Q: What does DFT-r2SCAN give for FeCo$_4$ (I4/mmm)?
A: The ΔH$_f$ is -0.1 eV per atom.

Task: estimate the DFT-r2SCAN result for NbVGaC (P$\bar{3}$m1).
Answer: shear modulus μ 107 GPa, E 269 GPa, transverse contraction ratio 0.25, density ρ 7.10 g cm⁻³, K 180 GPa and universal anisotropy index (5G_V/G$_R$ + K$_V$/K$_R$ − 6) 0.72

Q: What does DFT-r2SCAN give for Gd$_5$Sn$_3$O (P6$_3$/mcm)?
A: The maximum integrated spin magnetization within an atomic sphere is 7.31 Bohr magnetons and the stabilization energy of the best altermagnetic state over the best competing magnetic state is -30 meV per magnetic atom.

Task: estimate the DFT-r2SCAN result for Mg$_3$Nb$_6$O$_{11}$ (P$\bar{3}$m1).
Answer: ab-plane hole mass 1.7 m_e and hole effective mass along the c axis 4.0 m_e

Task: estimate the DFT-r2SCAN result for Mg$_4$Rh$_3$Ag (I4/mmm).
Answer: absorption cross section per unit volume of a small sphere in water from 400 to 700 nm 23 μm²/μm³ and absorption cross section per unit volume of a small sphere in water from 700 to 1350 nm 5.2 μm²/μm³

Q: What does DFT-HSE06 give for ZnInON (Pca2$_1$)?
A: The calculated smallest direct gap is 1.34 eV and the calculated band gap with SOC is 1.33 eV.

Task: estimate the r2SCAN shifted to the HSE06 gap result for CaBiO$_3$ (R3).
Answer: ordinary-ray index of refraction at a wavelength of 589 nm 2.26 and refractive index n$_c$ at 589 nm 2.20

Task: estimate the DFT-r2SCAN result for La$_2$RhPd$_3$Al$_4$ (P$\bar{4}$m2).
Answer: mean atoms-in-molecules (AIM) basin volume for La 21.8 Å³, mean atoms-in-molecules (AIM) basin volume for Rh 25.8 Å³, mean atoms-in-molecules (AIM) basin volume for Pd 28.7 Å³ and mean atoms-in-molecules (AIM) basin volume for Al 9.7 Å³

Task: estimate the DFT-r2SCAN result for ScMgPtGa (F$\bar{4}$3m).
Answer: mean atoms-in-molecules (AIM) basin volume for Sc 10.7 Å³, mean atoms-in-molecules (AIM) basin volume for Mg 5.6 Å³, mean atoms-in-molecules (AIM) basin volume for Pt 30.3 Å³ and mean atoms-in-molecules (AIM) basin volume for Ga 22.2 Å³

Q: What does DFT-r2SCAN give for SrRh$_2$Sn (P6$_3$/mmc)?
A: The absorptive part of the interband relative permittivity at 3 eV is 10 and the absorptive part of the interband relative permittivity at 5 eV is 2.9.

Task: estimate the DFT-r2SCAN result for La2InN (Cmcm).
Answer: perceptual lightness L* 78, a* value -3, CIE b* 10 and CIELAB chroma C* 10

Task: estimate the DFT-r2SCAN result for FeIrGa (P$\bar{6}$2m).
Answer: absorptive part of the interband relative permittivity at 3 eV 16 and absorptive part of the interband relative permittivity at 5 eV 7.8

Q: What does DFT-r2SCAN give for RbCoPaS$_3$ (Cmcm)?
A: The ω$_p$ is 0.70 eV, the v$_F$,rms is 1.42 ×10⁵ m/s, the resistivity–mean free path product (ρλ) is 160 ×10⁻¹⁶ Ω m², the minimum plasma frequency is 0.18 eV, the ħω_p (max) is 1.09 eV and the ρλ product along the best axis is 71.8 ×10⁻¹⁶ Ω m².

Q: What does r2SCAN+rVV10 give for Mg$_2$Cd$_2$Te$_3$Se (C2)?
A: The second-order elastic constant C$_{11}$ is 62.1 GPa, the second-order elastic constant C$_{12}$ is 37.8 GPa, the second-order elastic constant C$_{13}$ is 30.2 GPa, the second-order elastic constant C$_{22}$ is 53.8 GPa, the second-order elastic constant C$_{23}$ is 37.4 GPa and the second-order elastic constant C$_{33}$ is 60.6 GPa.

Task: estimate the r2SCAN+rVV10 result for Y$_6$SnTe$_3$S$_2$ (C2/m).
Answer: bulk resistivity times mean free path along the axis where the product is largest 41.8 ×10⁻¹⁶ Ω m²

Q: What does DFT-r2SCAN give for MgPd$_2$Pt$_4$ (C2/m)?
A: The absorptive part of the interband relative permittivity at 0.5 eV is 178, the absorptive part of the interband relative permittivity at 0.75 eV is 106, the absorptive part of the interband relative permittivity at 1 eV is 68, the absorptive part of the interband relative permittivity at 1.25 eV is 50, the absorptive part of the interband relative permittivity at 1.5 eV is 40 and the absorptive part of the interband relative permittivity at 2 eV is 23.

Q: What does r2SCAN+rVV10 give for NaPbBi (Cmc2$_1$)?
A: The absorption cross section per unit volume of a small sphere in water from 400 to 700 nm is 11 μm²/μm³ and the absorption cross section per unit volume of a small sphere in water from 700 to 1350 nm is 2.6 μm²/μm³.

Task: estimate the DFT-r2SCAN result for CaAgAu$_3$ (Cmcm).
Answer: real permittivity ε′ at 633 nm -10 and imaginary relative permittivity (2nk) at 633 nm 12

Task: estimate the DFT-r2SCAN result for MnAl2Se3S (P1).
Answer: energy above the convex hull 3 meV atom⁻¹, cohesive energy 4.06 eV per atom and density ρ 3.69 g cm⁻³

Task: estimate the DFT-r2SCAN result for Sc$_2$PtZn (Fm$\bar{3}$m).
Answer: mean net atomic charge of Sc from Bader analysis 1.59 e, mean net atomic charge of Pt from Bader analysis -2.38 e and mean net atomic charge of Zn from Bader analysis -0.80 e

Q: What does r2SCAN+rVV10 give for La$_6$GeS$_4$ (Cmcm)?
A: The bulk resistivity times mean free path along the axis where the product is largest is 47.7 ×10⁻¹⁶ Ω m² and the transport spin polarization is -21 %.

Q: What does r2SCAN+U+rVV10 give for KCuVCl$_6$ (C2)?
A: The magnetic polarization J is 0.051 T.

Task: estimate the DFT-r2SCAN result for BaSr$_2$PbO$_5$ (Immm).
Answer: mean atoms-in-molecules (AIM) basin volume for Ba 26.3 Å³, mean atoms-in-molecules (AIM) basin volume for Sr 17.4 Å³, mean atoms-in-molecules (AIM) basin volume for Pb 12.8 Å³ and mean atoms-in-molecules (AIM) basin volume for O 16.0 Å³

Task: estimate the DFT-r2SCAN result for Eu2Os3B5 (C2).
Answer: D(E$_F$) 0.57 per eV per atom

Task: estimate the DFT-r2SCAN result for Nb$_3$VSn$_2$C$_2$ (P3m1) (remark: metallic, and in good metals electrons carry most of the heat).
Answer: ratio of bulk to shear moduli (K/G) 1.98, compressional wave velocity 5.65 km s⁻¹, transverse sound velocity 3.11 km s⁻¹, average sound velocity 3.46 km s⁻¹, θ$_D$ 415 K and minimum lattice thermal conductivity 1.1 W/(m·K)

Task: estimate the DFT-r2SCAN result for Mg$_4$Pt$_2$AlSi (P$\bar{6}$m2).
Answer: unscreened Drude plasma energy 4.88 eV, lowest principal unscreened plasma frequency 1.26 eV, first (lowest) plasmon energy 15.41 eV, solar energy absorption of an opaque layer 46 %, visible light transmittance of a 10 nm film 28 % and width of the hyperbolic frequency range 0.29 eV

Task: estimate the DFT-r2SCAN result for Nb$_2$Ni$_3$Pt$_4$ (C2/m).
Answer: reflection dip wavelength λ$_{dip}$ 700 nm and dip reflectivity R$_{dip}$ 57 %

Q: What does r2SCAN+rVV10 give for TiTeSe (P3m1)?
A: The reflection dip wavelength λ$_{dip}$ is 460 nm and the dip reflectivity R$_{dip}$ is 32 %.

Task: estimate the DFT-r2SCAN result for TiCu$_4$Sn (F$\bar{4}$3m).
Answer: absorptive part of the interband relative permittivity at 3 eV 14 and absorptive part of the interband relative permittivity at 5 eV 7.8

Task: estimate the r2SCAN with spin–orbit coupling result for K7LiSi8 (Pa-3).
Answer: SOC-induced valence-band spin splitting 0.00 meV, coefficient α of the SOC-induced valence-band spin splitting 0.00 eV Å, conduction-band spin splitting 0.00 meV and spin-splitting strength α in the conduction band 0.00 eV Å

Task: estimate the r2SCAN+rVV10 result for KHC4O4F2 (Pbcm).
Answer: effective mass of electrons 1.80 m_e

Task: estimate the DFT-r2SCAN result for LaY$_2$MgCo (P4/mmm).
Answer: shortest La–Co bond length 2.58 angstrom, shortest Y–Co bond length 2.67 angstrom and shortest Y–Mg bond length 3.72 angstrom